According to transition-state theory on rev-vdW-DF2//r2SCAN+rVV10, the reaction InCp → C5H4In* + H* (by C-H scission; InCp = (cyclopentadienyl)indium) at a full inhibitor layer of butanethiol (bound by BuSH → C4H9S* + ½ H2; 5.9 per nm²), less one molecule per cell, on bare Mo(110) (1.54 nm² cell, gas at 10 Pa) (remark: not checked against measurements; from a constrained structure, not a true saddle; the top may be a constrained point on the way into the layer; with estimated vibrations) has a Arrhenius activation energy of the reaction from the adsorbed state (250 °C) of 0.73 eV, a log10 of the rate constant of the reaction from the adsorbed state in s⁻¹ (250 °C) of 5.0, a log10 of the reverse rate constant in s⁻¹ (250 °C) of -0.3 and a log10 of the reaction probability per collision (250 °C) of -9.0.
At the rev-vdW-DF2//r2SCAN+rVV10 level, the reaction RuO4 → RuO3* + O* at a full inhibitor layer of 2,2,6,6-tetramethyl-3,5-heptanedione (enol) (bound by Hthd → C11H19O2* + ½ H2; 1.7 per nm²), less one molecule per cell, on bare TiN(100) (1.78 nm² cell) (remark: not checked against measurements; from a constrained structure, not a true saddle; its electronic state is in doubt; other bonds change too) shows a transition-state energy (relative to the separated reactants) of -6.11 eV and a shift of the transition-state energy by the inhibitor (inhibited less uninhibited surface, each at its best site) of -0.49 eV.
According to r2SCAN+rVV10, MoO2Br2 adsorbed on a full inhibitor layer of bis(dimethylamino)dimethylsilane (bound by SiMe2(NMe2)2 → SiC4H12N* + C2H6N*; 1.3 per nm²) on bare W(110) slab (lateral cell area: 1.48 nm²) has a shortest distance from the molecule's O to the surface's W of 2.10 Å, a height of the precursor's Mo above the undisturbed layer's top heavy atom of -0.1 Å and a net Bader charge of the adsorbed molecule of -1.27 e.
At the transition-state theory on optB88-vdW//r2SCAN+rVV10 level, the reaction O-H* + Si2H6 → O-SiH2(SiH3)* + H2 on a-HfO2 with a surface OH coverage of 6.7 per nm² (1.19 nm² supercell, gas pressure 10 Pa) (remark: r2SCAN+rVV10 missed its lab check on sticking probabilities; one patch of a glass that a learned potential made) shows a log10 of the net rate per site in s⁻¹, ignoring competing reactions (150 °C) of -1.7, a log10 of the net rate per site in s⁻¹, ignoring competing reactions (250 °C) of -1.4, a log10 of the net rate per site in s⁻¹, ignoring competing reactions (350 °C) of -1.2 and a log10 of the net rate per site in s⁻¹, ignoring competing reactions (450 °C) of -1.1.
At the r2SCAN+rVV10 level, tris(acetylacetonato)ruthenium adsorbed on a full inhibitor layer of bis(dimethylamino)dimethylsilane (bound by SiMe2(NMe2)2 → SiC6H17N2* + ½ H2; 1.9 per nm²) on bare Ru(0001) slab (lateral cell area: 1.57 nm²) shows a shortest distance from the molecule's H to the surface's Ru of 2.77 Å, a height of the precursor's Ru above the undisturbed layer's top heavy atom of 1.7 Å and a net Bader charge of the adsorbed molecule of -0.31 e.
According to HSE06-D3(BJ)//r2SCAN+rVV10, the reaction N-H* + MoCp2H2 → N-MoH(C5H5)2* + H2 (MoCp2H2 = bis(cyclopentadienyl)dihydridomolybdenum) at a full inhibitor layer of acetic acid (bound by AcOH + NH2* → C2H3O2* + NH3; 4.3 per nm²) on amorphous Si3N4 with 4.3 NH2 and 4.3 NH per 100 Å² of surface (lateral cell area: 1.16 nm²) (remark: not checked against measurements; its edge-sharing tetrahedra may be unusually reactive; one patch of a glass that a learned potential made; the slab has a lower form) has a reaction energy (from the separated reactants to the adsorbed products) of 1.15 eV.
According to transition-state theory on optB88-vdW//r2SCAN+rVV10, the reaction MoCl5 → MoCl4* + Cl* at a full inhibitor layer of (dimethylamino)trimethylsilane (bound by SiMe3(NMe2) → SiC5H14N* + H*; 2.7 per nm²), less one molecule per cell, on clean CoSi2(111) terminated by a Si-Co-Si trilayer (1.10 nm² supercell, gas pressure 10 Pa) (remark: not checked against measurements; from a constrained structure, not a true saddle; the adsorbed precursor is ionized, so this holds only at about one per cell; the product can fall back, so it assumes a further step that takes 1 s; with estimated vibrations) has a log10 of the net rate per site in s⁻¹, ignoring competing reactions (250 °C) of 4.1, a log10 of the net rate per site in s⁻¹, ignoring competing reactions (400 °C) of 2.3 and a log10 of the net rate per site in s⁻¹, ignoring competing reactions (550 °C) of -0.7.
According to r2SCAN+rVV10, the reaction Ru(dmbd)(CO)3 → Ru(dmbd)(CO)2* + CO (Ru(dmbd)(CO)3 = tricarbonyl(2,3-dimethylbutadiene)ruthenium) on Si(100)-(2×1), with one NH2 and one H on each dimer, and every NH2 on the same side of the row (1.18 nm² cell) has a length of the new Ru-N bond in the product of 2.28 Å.
According to HSE06-D3(BJ)//r2SCAN+rVV10, the reaction O-H* + Ru(EtCp)2 → O-Ru(EtCp)* + EtCpH (Ru(EtCp)2 = bis(ethylcyclopentadienyl)ruthenium) at a full inhibitor layer of (dimethylamino)trimethylsilane (bound by SiMe3(NMe2) + H* → SiC3H9* + C2H7N; 2.7 per nm²), less one molecule per cell, on amorphous MoO3 with 4.1 OH/nm² (model of the native oxide on Mo) (lateral cell area: 1.46 nm²) (remark: not checked against measurements; a lower path may exist; from a constrained structure, not a true saddle; one patch of a glass that a learned potential made) has a transition-state energy (relative to the separated reactants) of 1.78 eV, an activation barrier (from the adsorbed state) of 2.87 eV and a shift of the transition-state energy by the inhibitor (inhibited less uninhibited surface, each at its best site) of 1.93 eV.
At the r2SCAN+rVV10 level, the reaction Ru(tmm)(CO)3 → Ru(tmm)(CO)2* + CO* (Ru(tmm)(CO)3 = tricarbonyl(trimethylenemethane)ruthenium) at a full inhibitor layer of acetylacetone (enol) (bound by Hacac → C5H7O2* + ½ H2; 2.7 per nm²), less one molecule per cell, on bare Cu(111) slab (lateral cell area: 1.48 nm²) (remark: not checked against measurements; an unconfirmed saddle; the inhibitors move aside, over an unknown barrier) shows a shift of the transition-state energy by the inhibitor (inhibited less uninhibited surface, each at its best site) of 0.01 eV.
According to transition-state theory on HSE06-D3(BJ)//r2SCAN+rVV10, hydridodimethylaluminium adsorbed on amorphous SiO2 with 4.1 OH per nm² (1.45 nm² cell) (remark: not checked against measurements; one patch of a glass that a learned potential made; the slab has a lower form) has a Arrhenius activation energy of molecular desorption (250 °C) of 1.27 eV, a log10 of the rate constant of molecular desorption in s⁻¹ (150 °C) of 3.0, a log10 of the rate constant of molecular desorption in s⁻¹ (250 °C) of 5.9, a log10 of the rate constant of molecular desorption in s⁻¹ (350 °C) of 7.9 and a log10 of the rate constant of molecular desorption in s⁻¹ (450 °C) of 9.3.
At the r2SCAN+rVV10 level, HfCl4 adsorbed on a full inhibitor layer of (dimethylamino)trimethylsilane (bound by SiMe3(NMe2) + H* → SiC3H9* + C2H7N; 2.8 per nm²) on hydroxylated wurtzite ZnO(0001), with 5.6 bridging OH per nm² (1.44 nm² cell) (remark: it binds more strongly between the inhibitors; the polar slab has an unscreened field) shows a shortest distance from the molecule's Hf to an inhibitor's H of 3.02 Å, a height of the precursor's Hf above the undisturbed layer's top heavy atom of 3.5 Å and a net Bader charge of the adsorbed molecule of 0.00 e.
According to r2SCAN+rVV10, the reaction O-[C3H9Si]* + TiCl4 → O-TiCl3* + [C3H9Si]Cl at a full inhibitor layer of (dimethylamino)trimethylsilane (bound by SiMe3(NMe2) + H* → SiC3H9* + C2H7N; 3.4 per nm²), less one molecule per cell, on a-TiO2 with a surface OH coverage of 4.1 per nm² (lateral cell area: 1.46 nm²) (remark: not checked against measurements; one patch of a glass that a learned potential made) has a transition-state energy (relative to the separated reactants) of 0.24 eV, an activation barrier (from the adsorbed state) of 1.33 eV, a reaction energy (from the separated reactants to the adsorbed products) of -0.19 eV and a reaction energy (from the separated reactants to the separated products) of -0.10 eV.
According to rev-vdW-DF2//r2SCAN+rVV10, the reaction MoCl5 → MoCl4* + Cl* at a full inhibitor layer of ethanol (bound by EtOH + OH* → C2H5O* + H2O; 3.4 per nm²), less one molecule per cell, on amorphous WO3 with an OH density of 4.1 nm⁻², as a model of native W oxide (lateral cell area: 1.46 nm²) (remark: not checked against measurements; one patch of a glass that a learned potential made) has a reaction energy (from the separated reactants to the adsorbed products) of -0.87 eV.
According to r2SCAN+rVV10, SiHCl3 adsorbed on Ge(100)-(2×1), with one H on each dimer atom (1.28 nm² cell) has a shortest distance from the molecule's Si to the surface's H of 2.93 Å.
According to transition-state theory on r2SCAN+rVV10, the reaction Ru(chd)(CO)3 → Ru(chd)(CO)2* + CO* (Ru(chd)(CO)3 = tricarbonyl(1,3-cyclohexadiene)ruthenium) on bare Co(0001) (0.84 nm² cell, gas at 10 Pa) (remark: this method missed its lab check on sticking probabilities; a lower path may exist; a structure isn't fully relaxed) has a log10 of the net rate per site in s⁻¹, ignoring competing reactions (150 °C) of 4.2, a log10 of the net rate per site in s⁻¹, ignoring competing reactions (250 °C) of 4.1, a log10 of the net rate per site in s⁻¹, ignoring competing reactions (350 °C) of 4.1 and a log10 of the net rate per site in s⁻¹, ignoring competing reactions (450 °C) of 4.0.